Simulation summary

HSE06, of the electrons alone, at long wavelengths gives Cs1 F3 Mo1 O2 (Imma) a double refraction of 0.095 and an optical index n of 1.524. r2SCAN, of the electrons alone, at long wavelengths predicts that La1 P1 S4 (I4<sub>1</sub>/acd) has a double refraction of 0.083 and an optical index n of 2.290. HSE06, of the electrons alone, at long wavelengths predicts that C1 Li1 N1 S1 (R3m) has a double refraction of 0.455 and an optical index n of 1.731. r2SCAN, of the electrons alone gives α′-Ga<sub>2</sub>S<sub>3</sub> (Cc) a double refraction of 0.052 and an optical index n of 2.361. As measured, Ga2S3 (Cc) has a size of the birefringence of 0.0239 (β, monoclinic, single crystal). r2SCAN, of the electrons alone predicts that Cl6 I2 Li1 Nb1 (P2/m) has a double refraction of 0.091 and an optical index n of 2.002. r2SCAN, of the electrons alone, at long wavelengths gives Bi3 Cs1 S5 (Pnma) a double refraction of 0.457 and an optical index n of 2.924. r2SCAN, of the electrons alone, at long wavelengths predicts that As2 O11 Te3 (P-1) has a double refraction of 0.355 and an optical index n of 1.980. r2SCAN, of the electrons alone, at long wavelengths predicts that Bi1 I1 Se1 (Pmmn) has a double refraction of 2.072 and an optical index n of 3.582. HSE06, of the electrons alone, at long wavelengths gives CaO2 (I4/mmm) a double refraction of 0.037 and an optical index n of 1.721. As measured, CaO2 (I4/mmm) has a refractive index of 1.895 (tetragonal, at 589 nm). r2SCAN, of the electrons alone, at long wavelengths predicts that LiBePdBr5 (Pm) has a double refraction of 0.474 and an optical index n of 2.014. r2SCAN, of the electrons alone, at long wavelengths gives F1 O1 Y1 (P-3m1) a double refraction of 0.120 and an optical index n of 1.756. Experiment gives F1 O1 Y1 (orthorhombic) a refractive index of 1.76 (at 589 nm). r2SCAN, of the electrons alone, at long wavelengths gives Ag1 Ba1 Cl6 La1 (P3) a double refraction of 0.025 and an optical index n of 1.916. r2SCAN, of the electrons alone, at long wavelengths predicts that K1 Sc1 Se3 Zn1 (Cmcm) has a double refraction of 0.477 and an optical index n of 2.413. r2SCAN, of the electrons alone, at long wavelengths gives AgScS2 (P-3m1) a double refraction of 0.054 and an optical index n of 3.020. r2SCAN, of the electrons alone gives Al1 Br1 Se1 (Pmn2<sub>1</sub>) a double refraction of 0.155 and an optical index n of 2.002. r2SCAN, of the electrons alone, at long wavelengths predicts that K2TlCl3 (C2/m) has a double refraction of 0.061 and an optical index n of 1.804.